{"formula": "monoclinic HfO2", "sg": "P21/c", "case": "F on O's site next to interstitial H, on the O site with 3 Hf neighbours at a mean 2.08 Å, net spin 1 μB at charge -1 and 0 μB at charge -2, in a metastable form at charge -2", "xc": "r2SCAN meta-GGA", "remark": "one charge is never the lowest (negative U); one charge would lose its carrier to a band; the host also self-traps holes; such energies were too low in their lab check", "E_em^vert (h⁺ capture, initial q = -2) [eV]": 4.23}